* Au5Mg2Gd3 (space group R-3m): r²SCAN+rVV10 D_calc 11.75 g cm⁻³, decomposition energy (negative if stable) 12 meV atom⁻¹, cohesive energy 4.31 eV/atom, electronic DOS g(EF) 0.51 per eV per atom
* Mn5P2Se2 (space group Pccm), transition: Néel: PBE force theorem, Monte Carlo AFM transition temperature T_N from force-theorem Jij 616 K
* Ca2SeI2 (space group R-3m): DD-RSH-CAM with spin-orbit coupling theoretical energy gap 4.47 eV
* Mo2KBr7 (space group Pmmn): r²SCAN+rVV10 magnetization M 0.00 μB/atom